First-principles data

With rev-vdW-DF2, we obtain for Mo(PhMe)2 adsorbed on Mo(110) precovered with 9.1 NH per nm² (slab area 1.75 × 10⁻¹⁴ cm² per cell) (remark: the layer has a lower arrangement that the search missed) a Bader net charge Q_ads of -0.84 e, a work function shift upon adsorption of 0.00 eV and a wavenumber of the stiffest harmonic adsorbate mode of 3084 cm⁻¹.
With r²SCAN+rVV10, we obtain for the band of the rock of CH2 bonded to C and Si (mixed with the rock of CH3 bonded to C; rock of CH2 bonded to two C; one mode per cell) at the reacting site before the step O-H* + O-Si(nPr)Cl2* → (O)2Si(nPr)Cl* + HCl (earlier: Si(nPr)Cl3 binds at O-H and loses Cl as HCl) on amorphous SiO2 with 4.1 OH per nm² (1.5 nm² cell) (remark: not checked against measurements; one small patch, and a learned potential made the glass) a surface-normal component of the infrared intensity per cell of 4.0 km/mol.
Calculations on an O atom (bonded to 3 Ga; 3.16 Å from the defect) at an O vacancy (charge 0; the missing O was bonded to 1 Ga and 2 Zn; nearest metals Ga at 1.5 Å, Zn at 1.6 Å, Zn at 1.7 Å, Zn at 3.5 Å and Zn at 3.6 Å) in amorphous Ga-Zn oxide (Ga:Zn = 1:1) with r²SCAN (remark: not checked against measurements; a learned potential made the glass; with the core hole its sign may differ) yield an initial-state O 1s core-level binding energy shift relative to the O average in the defect-free film of 0.28 eV and a ΔE_B(O 1s, initial state) with respect to the same site in the defect-free cell of -0.20 eV.
With PBE0-D3(BJ)/SMD//B3LYP-D4, we obtain for the Si(NH2)2(OH)-NHSiH3 + H3O⁺ acid hydrolysis reaction in water (Si–N cleavage, silicon nitride cluster model) (cluster-continuum, 1 added explicit waters, etchant at 1 M, addition–elimination via an adduct) (remark: this method missed its lab check; with so few waters the separated reactants lie too high, so the etchant seems too reactive) a ΔG(separated reactants → reactant complex) at 25 °C of -44.2 kJ/mol, a G(TS1) − G(separated reactants) for Si–O formation at 25 °C of -23.9 kJ/mol, a G_rel of the 1st intermediate (adduct, T = 25 °C, referenced to separated reactants) of -32.7 kJ/mol, a Gibbs free energy change from the isolated reactants to the second transition state (involving 2 H transfers) at 25 °C of -10.8 kJ/mol, a free energy of intermediate 2 (an adduct) with respect to the isolated reactants at 25 °C of -95.3 kJ/mol and a Gibbs free energy change at 25 °C from the separated reactants to the third transition state (2 H transfers) of -8.7 kJ/mol.